crystal & symmetry & method & result \\
\hline
La6TeSe3S2 & No. 12 & r2SCAN+rVV10 & mean Bader atomic volume of lanthanum 23.5 Å³; mean Bader atomic volume of tellurium 38.7 Å³; mean Bader atomic volume of selenium 33.0 Å³; mean Bader atomic volume of sulfur 29.1 Å³ \\
Hf2AgIn & No. 123 & r²SCAN & small-sphere absorption in water over the 400–700 nm range 19 μm²/μm³; small-sphere absorption in water over the 700–1350 nm range 5.2 μm²/μm³ \\
LaNiRhGe2 & No. 119 & r²SCAN & real part of the dielectric function at 633 nm 3.8; Im(ε) at 633 nm 14 \\
C14H15NO2 & P-1 & HSE06 & calculated E_g 3.68 eV \\
Mg4Rh5Zn & No. 123 & r²SCAN & 4d-projected electron count per Rh site in the occupied bands 8.8; occupied Rh 4d band center relative to the Fermi level -1.76 eV; 3d-projected electron count per Zn site in the occupied bands 10; occupied Zn 3d band center relative to the Fermi level -6.62 eV \\
CaMgVF6 & No. 163 & r2SCAN+U & mean Bader effective charge Q_B of Ca 1.71 e; mean Bader effective charge Q_B of Mg 1.79 e; mean Bader effective charge Q_B of V 1.61 e; mean Bader effective charge Q_B of F -0.85 e \\
RaAl(BO3)F2 & No. 190 & HSE06 & calculated E_g 7.74 eV \\
Zr3Pt3ZnIn2 & No. 38 & r²SCAN & average volume per atom 18.8 Å3/atom \\
YCu6Ga6 & No. 71 & r²SCAN & electric field gradient V_zz at Y -2.37 ×10²¹ V/m²; yttrium electric field gradient (EFG) asymmetry parameter 0.14 \\
La4BiAs3 & No. 47 & HSE06 & calculated E_g 0.00 eV \\
LiBiHfS4 & No. 74 & r²SCAN & a-axis electron effective mass 0.29 m_0; conduction-band effective mass along b 1.2 m_0 \\
Co5Ni2Pt & No. 59 & r²SCAN & magnetization M 1.39 Bohr magnetons per atom \\
Ba3InGe & No. 12 & r²SCAN & average volume per atom 40.2 Å3/atom \\
Ni8PtSi4B2 & No. 121 & r²SCAN & imaginary part of the dielectric constant due to interband transitions at 0.5 eV 53; imaginary part of the dielectric constant due to interband transitions at 0.75 eV 27; imaginary part of the dielectric constant due to interband transitions at 1 eV 28; imaginary part of the dielectric constant due to interband transitions at 1.25 eV 30; imaginary part of the dielectric constant due to interband transitions at 1.5 eV 25; imaginary part of the dielectric constant due to interband transitions at 2 eV 22 \\
ScCrAsO6 & P42nm & r2SCAN+U shifted to the HSE06 gap & calculated absorption edge offset above E_g 0.05 eV; lowest photon energy with direct absorption coefficient α_dir ≥ 10 μm⁻¹ 2.00 eV; direct contribution to the absorption coefficient at 589 nm 16 per μm; ideal PCE at 0.5 μm absorber thickness (direct transitions only) 28.5 % \\
La2Pt3CuAs4 & No. 115 & r²SCAN & d_NN(Pt–As) 2.50 Å; d_NN(Cu–As) 2.56 Å; d_NN(La–Pt) 3.30 Å \\